First-principles data

According to r²SCAN, a Si dangling bond (backed by three Si) with P in place of the Si near the interface of Al2O3 on Si(001) (0.9 Å into the Si from interface 1, the upper (001) face of Si against Al2O3) (remark: one site in one model; not checked against measurements) has a passivation reaction energy (negative if exothermic) exchanging atoms with black P and Si (Fermi level at mid-gap of Si) of -1.54 eV.